Computed values

r²SCAN+D3(BJ) gives Bi3SbS3Te3 (Pm) (-1.6% uniaxial strain along [010]) (remark: without LO-TO splitting) a highest phonon wavenumber at q = 0 (without LO–TO splitting) of 239 cm^-1.
r2SCAN predicts that zinc metatitanate (Cmc2₁) (+3% axial strain along [010] at fixed cross-section) (remark: without LO-TO splitting) has a highest phonon wavenumber at q = 0 (without LO–TO splitting) of 763 cm^-1.
PBEsol gives dilanthanum triselenide (C2/c) (remark: without LO-TO splitting) a highest phonon wavenumber at q = 0 (without LO–TO splitting) of 184 cm^-1.
PBEsol gives Ga3In2P4Sb (Cm) (remark: without LO-TO splitting) a highest phonon wavenumber at q = 0 (without LO–TO splitting) of 359 cm^-1.